First-principles data

We ran DFT-r2SCAN on Al at the Σ11 (113)[1-10] symmetric tilt grain boundary in fcc Ir (substituting for Ir 1.3 Å from the boundary plane, one solute atom per 0.86 nm²) (remark: this method missed its lab check) and found that its E_seg vs. substitutional solute in bulk Ir (E_seg < 0: segregation favored) is -0.21 eV.